With ωB97X-D3(BJ), we obtain for gaseous RhCp(CO)⁻ (doublet, anion of: carbonyl(cyclopentadienyl)rhodium) a ZPVE of 2.447 eV. Calculations on gaseous Ta(O)Me⁺ (doublet, cation of: methyloxotantalum) with ωB97X-D3(BJ) yield a ZPVE of 1.019 eV, a harmonic frequency of the softest vibrational mode of 116 cm-1 and a highest ν_harm of 3131 cm-1. Calculations on gaseous Mo(tBu)Cl5 (name: (tert-butyl)pentachloromolybdenum) with ωB97X-D3(BJ) (remark: the neutral has a lower form) yield a ZPVE of 3.540 eV. With ωB97X-D3(BJ), we obtain for gaseous Ru(OAc)3⁻ (singlet, anion of: tris(acetato)ruthenium) a ZPVE of 4.223 eV. With ωB97X-D3(BJ), we obtain for gaseous NbO(NH2)3⁺ (doublet, cation of: triamidooxoniobium) a ZPVE of 2.150 eV. With ωB97X-D3(BJ), we obtain for gaseous VBr4 (name: vanadium tetrabromide) a ZPVE of 0.115 eV, a harmonic frequency of the softest vibrational mode of 52 cm-1 and a highest ν_harm of 426 cm-1. Calculations on gaseous CI4 (name: tetraiodomethane) with ωB97X-D3(BJ) yield a ZPVE of 0.174 eV, a harmonic frequency of the softest vibrational mode of 87 cm-1 and a highest ν_harm of 679 cm-1. With ωB97X-D3(BJ), we obtain for gaseous GeH(OH)2⁺ (singlet, cation of: hydridodihydroxogermanium) a ZPVE of 0.977 eV, a harmonic frequency of the softest vibrational mode of 237 cm-1 and a highest ν_harm of 3814 cm-1. Calculations on gaseous Sb(CF3) (name: (trifluoromethyl)antimony) with ωB97X-D3(BJ) yield a ZPVE of 0.360 eV, a harmonic frequency of the softest vibrational mode of 198 cm-1 and a highest ν_harm of 1154 cm-1. With ωB97X-D3(BJ), we obtain for gaseous Ru(allyl)Cl(CO)3 (name: (allyl)tricarbonylchlororuthenium) a ZPVE of 2.727 eV. With ωB97X-D3(BJ), we obtain for gaseous BMeI (name: iodo(methyl)boron) a ZPVE of 1.052 eV, a harmonic frequency of the softest vibrational mode of 65 cm-1 and a highest ν_harm of 3145 cm-1. Calculations on gaseous HfCl3(NiPr2)⁻ (doublet, anion of: trichloro(diisopropylamido)hafnium) with ωB97X-D3(BJ) yield a ZPVE of 5.376 eV. With ωB97X-D3(BJ), we obtain for gaseous CrO2Cl(NH2) (name: amidochlorodioxochromium) a ZPVE of 0.956 eV, a harmonic frequency of the softest vibrational mode of 194 cm-1 and a highest ν_harm of 3694 cm-1. With ωB97X-D3(BJ), we obtain for gaseous MnI⁺ (sextet, cation of: manganese monoiodide) a ZPVE of 0.020 eV and a vibrational wavenumber in the harmonic approximation of 317 cm-1. With ωB97X-D3(BJ), we obtain for gaseous BMe3(OH2)⁺ (doublet, cation of: aquatrimethylboron) a ZPVE of 3.770 eV. With ωB97X-D3(BJ), we obtain for gaseous Cu(acac)⁺ (doublet, cation of: (acetylacetonato)copper) a ZPVE of 3.087 eV.